First-principles data

With PBEsol+U+V (U and V by linear response), we obtain for Cu2CoO3 (Pmmn, #59) (element: Cu) a PBEsol+U+V max. site moment of 2.57 Bohr magnetons. Calculations on Rb2TlGaF6 (Fm-3m, #225) with DFT-r2SCAN yield a ΔH_f of -2.8 eV atom⁻¹. Calculations on LiMn6In2Sn4 (Amm2, #38) with DFT-r2SCAN yield a ΔH_f of -0.1 eV atom⁻¹. Calculations on KBrF (I4/mmm, #139) with DFT-HSE06 yield a theoretical band gap of 3.2 eV. Calculations on RbMn4AsSe3 (Cmcm) with r2SCAN+rVV10 yield a theoretical smallest direct band-gap energy E_g,dir of 1.52 eV. With DFT-r2SCAN, we obtain for CoOsAs4 (C2/m, #12) a density of 9.37 g/cm³, a decomposition energy (negative if stable) of 18 meV per atom, an atomisation energy per atom of 4.32 eV atom⁻¹ and a DOS at the Fermi level of 0.057 per eV per atom. Calculations on CsLiNpSe2S (Cmcm) with DFT-r2SCAN yield a bulk modulus B of 28 GPa. With DFT-r2SCAN, we obtain for RbBr3 (P6_222, #180) a net spin moment of 0.0 μ_B/atom.